Computed values

With r²SCAN+rVV10, we obtain for Ce-doped m-HfO2 (P21/c), 6.25 cat% Ce (in-plane cell vectors of the polar phase's (001) plane scaled by 0% biaxial strain, own orientation of lowest energy, one special quasi-random Hf30Ce2O64 cell) an effective coordination number around Ce of 6.7, a d_mean(Ce), bond length of 2.245 angstrom, an effective coordination number around Hf of 6.7, a d_mean(Hf), bond length of 2.128 angstrom, an effective coordination number around O of 3.4 and a d_mean(O), bond length of 2.134 angstrom.
Calculations on cerium-doped Hf0.5Zr0.5O2 in the polar Pca2_1 phase, Ce on 6.25% of cation sites ((111) film, +3% epitaxial strain, one Hf15Zr15Ce2O64 SQS supercell) with r²SCAN+rVV10 yield an effective coordination number around Ce of 6.6, a d_mean(Ce), bond length of 2.277 angstrom, an effective coordination number around Hf of 6.5, a d_mean(Hf), bond length of 2.145 angstrom, an effective coordination number around Zr of 6.4 and a d_mean(Zr), bond length of 2.153 angstrom.
Calculations on t-phase (P42/nmc) ZrO2 with Ce dopants on 12.5% of cation sites filling adjacent cation planes in turn, planes normal to c in the polar phase (relaxed lattice, Zr28Ce4O64 simulation cell) with r²SCAN+rVV10 yield an effective coordination number around Ce of 7.8, a d_mean(Ce), bond length of 2.305 angstrom, an effective coordination number around Zr of 6.6, a d_mean(Zr), bond length of 2.157 angstrom, an effective coordination number around O of 3.4 and a d_mean(O), bond length of 2.175 angstrom.
Calculations on t-phase (P42/nmc) ZrO2 with Ce dopants on 6.25% of cation sites filling adjacent cation planes in turn, planes normal to c in the polar phase (relaxed lattice, Zr30Ce2O64 simulation cell) with r²SCAN+rVV10 yield an effective coordination number around Ce of 7.7, a d_mean(Ce), bond length of 2.296 angstrom, an effective coordination number around Zr of 6.7, a d_mean(Zr), bond length of 2.157 angstrom, an effective coordination number around O of 3.4 and a d_mean(O), bond length of 2.166 angstrom.